Calculated properties

Task: estimate the DSH result for H substituting for O (next to 3 V) in CaV2O5 (P21/m) (1 in 20).
Answer: calculated largest gap near EF 2.023 eV, calculated highest occupied to lowest unoccupied eigenvalue gap 1.596 eV, net spin magnetisation per cell 1 Bohr magnetons and largest local magnetic moment (spin contribution) 1.172 Bohr magnetons